When a surface Ge atom (bonded to 4 Ge; 2.9 Å below the surface's top heavy atom; one of 8 alike) of Ge(100)-(2×1) slab with one OH at the same end of every dimer in a row and one H at the opposite end is calculated with PBEsol ΔSCF on r2SCAN+rVV10 geometries (remark: a 3p hole stands in for the 3d one), the core-level Ge 3d5/2 binding energy (from the vacuum level, calibrated to one measured line) is 33.81 eV and the core-level Ge 3d5/2 binding-energy shift (relative to the substrate's own line) is -0.06 eV.